orthorhombic Sc2Ga3N5 (Pmn2_1)
functional: PET-MAD, harmonic, on a structure that the potential relaxed and DFT didn't
lowest Γ-point optical phonon frequency from a machine-learned potential (negative if imaginary): 60 1/cm
maximum phonon frequency at Γ from a machine-learned interatomic potential (no NAC): 746 1/cm
lowest cell-doubling zone-boundary phonon frequency (MLIP, imaginary modes shown as negative): 35 1/cm
largest imaginary phonon frequency from a machine-learning potential (given as negative, 0 if none): 0 1/cm
maximum phonon frequency (machine-learning potential): 751 1/cm
average vibrational frequency calculated with a machine-learned force field: 397 1/cm

orthorhombic HoTi2Al (Cmmm)
functional: PET-OMat, harmonic, on a structure that the potential relaxed and DFT didn't
lowest Γ-point optical phonon frequency from a machine-learned potential (negative if imaginary): 14 1/cm
maximum phonon frequency at Γ from a machine-learned interatomic potential (no NAC): 377 1/cm
lowest cell-doubling zone-boundary phonon frequency (MLIP, imaginary modes shown as negative): -49 1/cm
largest imaginary phonon frequency from a machine-learning potential (given as negative, 0 if none): -49 1/cm
maximum phonon frequency (machine-learning potential): 377 1/cm

monoclinic ScTaO3S (C2/m)
functional: PET-MAD, harmonic, on a structure that the potential relaxed and DFT didn't
lowest Γ-point optical phonon frequency from a machine-learned potential (negative if imaginary): 68 1/cm
maximum phonon frequency at Γ from a machine-learned interatomic potential (no NAC): 740 1/cm
lowest cell-doubling zone-boundary phonon frequency (MLIP, imaginary modes shown as negative): 41 1/cm
largest imaginary phonon frequency from a machine-learning potential (given as negative, 0 if none): 0 1/cm
maximum phonon frequency (machine-learning potential): 764 1/cm
average vibrational frequency calculated with a machine-learned force field: 350 1/cm

SrCa4Si2 (I4/mmm)
functional: PET-OMat, harmonic, on a structure that the potential relaxed and DFT didn't
lowest Γ-point optical phonon frequency from a machine-learned potential (negative if imaginary): -29 1/cm
maximum phonon frequency at Γ from a machine-learned interatomic potential (no NAC): 271 1/cm
lowest cell-doubling zone-boundary phonon frequency (MLIP, imaginary modes shown as negative): -56 1/cm
largest imaginary phonon frequency from a machine-learning potential (given as negative, 0 if none): -56 1/cm
maximum phonon frequency (machine-learning potential): 271 1/cm

monoclinic Co2Au2Se5 (P2_1/m)
functional: a learned potential, harmonic, on a structure that the potential relaxed and DFT didn't
lowest Γ-point optical phonon frequency from a machine-learned potential (negative if imaginary): 29 1/cm
maximum phonon frequency at Γ from a machine-learned interatomic potential (no NAC): 337 1/cm
lowest cell-doubling zone-boundary phonon frequency (MLIP, imaginary modes shown as negative): 13 1/cm
largest imaginary phonon frequency from a machine-learning potential (given as negative, 0 if none): 0 1/cm
maximum phonon frequency (machine-learning potential): 338 1/cm
average vibrational frequency calculated with a machine-learned force field: 177 1/cm

orthorhombic Ca2MoCu (Pmma)
functional: PET-OMat, harmonic, on a structure that the potential relaxed and DFT didn't
lowest Γ-point optical phonon frequency from a machine-learned potential (negative if imaginary): 6 1/cm
maximum phonon frequency at Γ from a machine-learned interatomic potential (no NAC): 272 1/cm
lowest cell-doubling zone-boundary phonon frequency (MLIP, imaginary modes shown as negative): 3 1/cm
largest imaginary phonon frequency from a machine-learning potential (given as negative, 0 if none): 0 1/cm
maximum phonon frequency (machine-learning potential): 272 1/cm
average vibrational frequency calculated with a machine-learned force field: 133 1/cm

tetragonal Sr2Mo2O5 (I4/mmm)
functional: PET-MAD, harmonic, on a structure that the potential relaxed and DFT didn't
lowest Γ-point optical phonon frequency from a machine-learned potential (negative if imaginary): 40 1/cm
maximum phonon frequency at Γ from a machine-learned interatomic potential (no NAC): 582 1/cm
lowest cell-doubling zone-boundary phonon frequency (MLIP, imaginary modes shown as negative): -83 1/cm
largest imaginary phonon frequency from a machine-learning potential (given as negative, 0 if none): -83 1/cm
maximum phonon frequency (machine-learning potential): 632 1/cm

tetragonal Sc2MoN (P4/nmm)
functional: PET-MAD, harmonic, on a structure that the potential relaxed and DFT didn't
lowest Γ-point optical phonon frequency from a machine-learned potential (negative if imaginary): 10 1/cm
maximum phonon frequency at Γ from a machine-learned interatomic potential (no NAC): 626 1/cm
lowest cell-doubling zone-boundary phonon frequency (MLIP, imaginary modes shown as negative): 5 1/cm
largest imaginary phonon frequency from a machine-learning potential (given as negative, 0 if none): 0 1/cm
maximum phonon frequency (machine-learning potential): 641 1/cm
average vibrational frequency calculated with a machine-learned force field: 282 1/cm

orthorhombic Zn2AuSbO6 (Pbam)
functional: PET-MAD, harmonic, on a structure that the potential relaxed and DFT didn't
lowest Γ-point optical phonon frequency from a machine-learned potential (negative if imaginary): 22 1/cm
maximum phonon frequency at Γ from a machine-learned interatomic potential (no NAC): 739 1/cm
lowest cell-doubling zone-boundary phonon frequency (MLIP, imaginary modes shown as negative): 25 1/cm
largest imaginary phonon frequency from a machine-learning potential (given as negative, 0 if none): 0 1/cm
maximum phonon frequency (machine-learning potential): 743 1/cm
average vibrational frequency calculated with a machine-learned force field: 349 1/cm

monoclinic La5Ni2As (P2_1/c)
functional: PET-MAD, harmonic, on a structure that the potential relaxed and DFT didn't
lowest Γ-point optical phonon frequency from a machine-learned potential (negative if imaginary): 25 1/cm
maximum phonon frequency at Γ from a machine-learned interatomic potential (no NAC): 144 1/cm
lowest cell-doubling zone-boundary phonon frequency (MLIP, imaginary modes shown as negative): 19 1/cm
largest imaginary phonon frequency from a machine-learning potential (given as negative, 0 if none): 0 1/cm
maximum phonon frequency (machine-learning potential): 144 1/cm
average vibrational frequency calculated with a machine-learned force field: 86 1/cm

monoclinic Sr2YSnN3 (P2_1/m)
functional: PET-MAD, harmonic, on a structure that the potential relaxed and DFT didn't
lowest Γ-point optical phonon frequency from a machine-learned potential (negative if imaginary): 78 1/cm
maximum phonon frequency at Γ from a machine-learned interatomic potential (no NAC): 595 1/cm
lowest cell-doubling zone-boundary phonon frequency (MLIP, imaginary modes shown as negative): 32 1/cm
largest imaginary phonon frequency from a machine-learning potential (given as negative, 0 if none): 0 1/cm
maximum phonon frequency (machine-learning potential): 595 1/cm
average vibrational frequency calculated with a machine-learned force field: 249 1/cm

rhombohedral LaMnNi2 (R-3m)
functional: PET-OMat, harmonic, on a structure that the potential relaxed and DFT didn't
lowest Γ-point optical phonon frequency from a machine-learned potential (negative if imaginary): 81 1/cm
maximum phonon frequency at Γ from a machine-learned interatomic potential (no NAC): 260 1/cm
lowest cell-doubling zone-boundary phonon frequency (MLIP, imaginary modes shown as negative): 47 1/cm
largest imaginary phonon frequency from a machine-learning potential (given as negative, 0 if none): 0 1/cm
maximum phonon frequency (machine-learning potential): 278 1/cm
average vibrational frequency calculated with a machine-learned force field: 148 1/cm

monoclinic NiCr2ZrO6 (P2/c)
functional: PET-OMat, harmonic, on a structure that the potential relaxed and DFT didn't
lowest Γ-point optical phonon frequency from a machine-learned potential (negative if imaginary): 22 1/cm
maximum phonon frequency at Γ from a machine-learned interatomic potential (no NAC): 653 1/cm
lowest cell-doubling zone-boundary phonon frequency (MLIP, imaginary modes shown as negative): -9 1/cm
maximum phonon frequency (machine-learning potential): 706 1/cm

monoclinic Bi2CoSnO6 (C2/c)
functional: PET-OMat, harmonic, on a structure that the potential relaxed and DFT didn't
lowest Γ-point optical phonon frequency from a machine-learned potential (negative if imaginary): 46 1/cm
maximum phonon frequency at Γ from a machine-learned interatomic potential (no NAC): 594 1/cm
lowest cell-doubling zone-boundary phonon frequency (MLIP, imaginary modes shown as negative): 34 1/cm
largest imaginary phonon frequency from a machine-learning potential (given as negative, 0 if none): 0 1/cm
maximum phonon frequency (machine-learning potential): 604 1/cm
average vibrational frequency calculated with a machine-learned force field: 277 1/cm

Y2Cu2MgS5 (Cmcm)
functional: PET-MAD, harmonic, on a structure that the potential relaxed and DFT didn't
lowest Γ-point optical phonon frequency from a machine-learned potential (negative if imaginary): 44 1/cm
maximum phonon frequency at Γ from a machine-learned interatomic potential (no NAC): 346 1/cm
lowest cell-doubling zone-boundary phonon frequency (MLIP, imaginary modes shown as negative): 26 1/cm
largest imaginary phonon frequency from a machine-learning potential (given as negative, 0 if none): 0 1/cm
maximum phonon frequency (machine-learning potential): 352 1/cm
average vibrational frequency calculated with a machine-learned force field: 195 1/cm

monoclinic BaCr2RuO6 (C2/m)
functional: PET-OMat, harmonic, on a structure that the potential relaxed and DFT didn't
lowest Γ-point optical phonon frequency from a machine-learned potential (negative if imaginary): 78 1/cm
maximum phonon frequency at Γ from a machine-learned interatomic potential (no NAC): 599 1/cm
lowest cell-doubling zone-boundary phonon frequency (MLIP, imaginary modes shown as negative): 48 1/cm
largest imaginary phonon frequency from a machine-learning potential (given as negative, 0 if none): 0 1/cm
maximum phonon frequency (machine-learning potential): 651 1/cm
average vibrational frequency calculated with a machine-learned force field: 331 1/cm

orthorhombic Mg3VN2Se2 (Cmcm)
functional: PET-OMat, harmonic, on a structure that the potential relaxed and DFT didn't
lowest Γ-point optical phonon frequency from a machine-learned potential (negative if imaginary): 12 1/cm
maximum phonon frequency at Γ from a machine-learned interatomic potential (no NAC): 915 1/cm
lowest cell-doubling zone-boundary phonon frequency (MLIP, imaginary modes shown as negative): -27 1/cm
largest imaginary phonon frequency from a machine-learning potential (given as negative, 0 if none): -27 1/cm
maximum phonon frequency (machine-learning potential): 915 1/cm

monoclinic SbSiSe4 (C2/m)
functional: PET-MAD, harmonic, on a structure that the potential relaxed and DFT didn't
lowest Γ-point optical phonon frequency from a machine-learned potential (negative if imaginary): 26 1/cm
maximum phonon frequency at Γ from a machine-learned interatomic potential (no NAC): 474 1/cm
lowest cell-doubling zone-boundary phonon frequency (MLIP, imaginary modes shown as negative): 8 1/cm
largest imaginary phonon frequency from a machine-learning potential (given as negative, 0 if none): 0 1/cm
maximum phonon frequency (machine-learning potential): 475 1/cm
average vibrational frequency calculated with a machine-learned force field: 164 1/cm

trigonal PtWSe3 (P312)
functional: PET-MAD, harmonic, on a structure that the potential relaxed and DFT didn't
lowest Γ-point optical phonon frequency from a machine-learned potential (negative if imaginary): -1 1/cm
maximum phonon frequency at Γ from a machine-learned interatomic potential (no NAC): 312 1/cm
lowest cell-doubling zone-boundary phonon frequency (MLIP, imaginary modes shown as negative): -1 1/cm
maximum phonon frequency (machine-learning potential): 312 1/cm

orthorhombic Sc2Ge5 (Pmmn)
functional: PET-MAD, harmonic, on a structure that the potential relaxed and DFT didn't
lowest Γ-point optical phonon frequency from a machine-learned potential (negative if imaginary): 46 1/cm
maximum phonon frequency at Γ from a machine-learned interatomic potential (no NAC): 261 1/cm
lowest cell-doubling zone-boundary phonon frequency (MLIP, imaginary modes shown as negative): 28 1/cm
largest imaginary phonon frequency from a machine-learning potential (given as negative, 0 if none): 0 1/cm
maximum phonon frequency (machine-learning potential): 273 1/cm
average vibrational frequency calculated with a machine-learned force field: 161 1/cm

ZrSnSiO6 (C2/m)
functional: PET-MAD, harmonic, on a structure that the potential relaxed and DFT didn't
lowest Γ-point optical phonon frequency from a machine-learned potential (negative if imaginary): 45 1/cm
maximum phonon frequency at Γ from a machine-learned interatomic potential (no NAC): 1067 1/cm
lowest cell-doubling zone-boundary phonon frequency (MLIP, imaginary modes shown as negative): 22 1/cm
largest imaginary phonon frequency from a machine-learning potential (given as negative, 0 if none): 0 1/cm
maximum phonon frequency (machine-learning potential): 1069 1/cm
average vibrational frequency calculated with a machine-learned force field: 438 1/cm

orthorhombic CuIn2Si2N5 (Cmc2_1)
functional: PET-MAD, harmonic, on a structure that the potential relaxed and DFT didn't
lowest Γ-point optical phonon frequency from a machine-learned potential (negative if imaginary): 80 1/cm
maximum phonon frequency at Γ from a machine-learned interatomic potential (no NAC): 1004 1/cm
lowest cell-doubling zone-boundary phonon frequency (MLIP, imaginary modes shown as negative): 55 1/cm
largest imaginary phonon frequency from a machine-learning potential (given as negative, 0 if none): 0 1/cm
maximum phonon frequency (machine-learning potential): 1029 1/cm
average vibrational frequency calculated with a machine-learned force field: 452 1/cm

trigonal InGa3S6 (P-31m)
functional: PET-MAD, harmonic, on a structure that the potential relaxed and DFT didn't
lowest Γ-point optical phonon frequency from a machine-learned potential (negative if imaginary): 40 1/cm
maximum phonon frequency at Γ from a machine-learned interatomic potential (no NAC): 444 1/cm
lowest cell-doubling zone-boundary phonon frequency (MLIP, imaginary modes shown as negative): 15 1/cm
largest imaginary phonon frequency from a machine-learning potential (given as negative, 0 if none): 0 1/cm
maximum phonon frequency (machine-learning potential): 451 1/cm
average vibrational frequency calculated with a machine-learned force field: 214 1/cm

orthorhombic LiGdHfO4 (Pnnm)
functional: PET-OMat, harmonic, on a structure that the potential relaxed and DFT didn't
lowest Γ-point optical phonon frequency from a machine-learned potential (negative if imaginary): 68 1/cm
maximum phonon frequency at Γ from a machine-learned interatomic potential (no NAC): 659 1/cm
lowest cell-doubling zone-boundary phonon frequency (MLIP, imaginary modes shown as negative): 41 1/cm
largest imaginary phonon frequency from a machine-learning potential (given as negative, 0 if none): 0 1/cm
maximum phonon frequency (machine-learning potential): 695 1/cm
average vibrational frequency calculated with a machine-learned force field: 330 1/cm

orthorhombic Ba2PtSiO6 (Ima2)
functional: PET-MAD, harmonic, on a structure that the potential relaxed and DFT didn't
lowest Γ-point optical phonon frequency from a machine-learned potential (negative if imaginary): 68 1/cm
maximum phonon frequency at Γ from a machine-learned interatomic potential (no NAC): 954 1/cm
lowest cell-doubling zone-boundary phonon frequency (MLIP, imaginary modes shown as negative): 28 1/cm
largest imaginary phonon frequency from a machine-learning potential (given as negative, 0 if none): 0 1/cm
maximum phonon frequency (machine-learning potential): 987 1/cm
average vibrational frequency calculated with a machine-learned force field: 365 1/cm

LaScC2 (C2/m)
functional: PET-MAD, harmonic, on a structure that the potential relaxed and DFT didn't
lowest Γ-point optical phonon frequency from a machine-learned potential (negative if imaginary): 76 1/cm
maximum phonon frequency at Γ from a machine-learned interatomic potential (no NAC): 1546 1/cm
lowest cell-doubling zone-boundary phonon frequency (MLIP, imaginary modes shown as negative): 41 1/cm
largest imaginary phonon frequency from a machine-learning potential (given as negative, 0 if none): 0 1/cm
maximum phonon frequency (machine-learning potential): 1546 1/cm
average vibrational frequency calculated with a machine-learned force field: 311 1/cm

ZnAl3O5 (P21/c)
functional: PET-MAD, harmonic, on a structure that the potential relaxed and DFT didn't
lowest Γ-point optical phonon frequency from a machine-learned potential (negative if imaginary): 59 1/cm
maximum phonon frequency at Γ from a machine-learned interatomic potential (no NAC): 879 1/cm
lowest cell-doubling zone-boundary phonon frequency (MLIP, imaginary modes shown as negative): 28 1/cm
largest imaginary phonon frequency from a machine-learning potential (given as negative, 0 if none): 0 1/cm
maximum phonon frequency (machine-learning potential): 879 1/cm
average vibrational frequency calculated with a machine-learned force field: 449 1/cm

orthorhombic TiSi2N4 (Pnma)
functional: PET-MAD, harmonic, on a structure that the potential relaxed and DFT didn't
lowest Γ-point optical phonon frequency from a machine-learned potential (negative if imaginary): 87 1/cm
maximum phonon frequency at Γ from a machine-learned interatomic potential (no NAC): 1084 1/cm
lowest cell-doubling zone-boundary phonon frequency (MLIP, imaginary modes shown as negative): 54 1/cm
largest imaginary phonon frequency from a machine-learning potential (given as negative, 0 if none): 0 1/cm
maximum phonon frequency (machine-learning potential): 1084 1/cm
average vibrational frequency calculated with a machine-learned force field: 537 1/cm

orthorhombic ScGa2N3 (Imm2)
functional: PET-MAD, harmonic, on a structure that the potential relaxed and DFT didn't
lowest Γ-point optical phonon frequency from a machine-learned potential (negative if imaginary): 66 1/cm
maximum phonon frequency at Γ from a machine-learned interatomic potential (no NAC): 755 1/cm
lowest cell-doubling zone-boundary phonon frequency (MLIP, imaginary modes shown as negative): 38 1/cm
largest imaginary phonon frequency from a machine-learning potential (given as negative, 0 if none): 0 1/cm
maximum phonon frequency (machine-learning potential): 761 1/cm
average vibrational frequency calculated with a machine-learned force field: 399 1/cm

monoclinic Ca2ZrO3 (Pm)
functional: PET-MAD, harmonic, on a structure that the potential relaxed and DFT didn't
lowest Γ-point optical phonon frequency from a machine-learned potential (negative if imaginary): 23 1/cm
maximum phonon frequency at Γ from a machine-learned interatomic potential (no NAC): 682 1/cm
lowest cell-doubling zone-boundary phonon frequency (MLIP, imaginary modes shown as negative): 11 1/cm
largest imaginary phonon frequency from a machine-learning potential (given as negative, 0 if none): 0 1/cm
maximum phonon frequency (machine-learning potential): 688 1/cm
average vibrational frequency calculated with a machine-learned force field: 291 1/cm

monoclinic Mn3ZrS5 (C2/m)
functional: PET-OMat, harmonic, on a structure that the potential relaxed and DFT didn't
lowest Γ-point optical phonon frequency from a machine-learned potential (negative if imaginary): 31 1/cm
maximum phonon frequency at Γ from a machine-learned interatomic potential (no NAC): 350 1/cm
lowest cell-doubling zone-boundary phonon frequency (MLIP, imaginary modes shown as negative): 16 1/cm
largest imaginary phonon frequency from a machine-learning potential (given as negative, 0 if none): 0 1/cm
maximum phonon frequency (machine-learning potential): 351 1/cm
average vibrational frequency calculated with a machine-learned force field: 190 1/cm

rhombohedral NiZnAsBr (R-3m)
functional: PET-MAD, harmonic, on a structure that the potential relaxed and DFT didn't
lowest Γ-point optical phonon frequency from a machine-learned potential (negative if imaginary): 34 1/cm
maximum phonon frequency at Γ from a machine-learned interatomic potential (no NAC): 299 1/cm
lowest cell-doubling zone-boundary phonon frequency (MLIP, imaginary modes shown as negative): 9 1/cm
largest imaginary phonon frequency from a machine-learning potential (given as negative, 0 if none): 0 1/cm
maximum phonon frequency (machine-learning potential): 299 1/cm
average vibrational frequency calculated with a machine-learned force field: 152 1/cm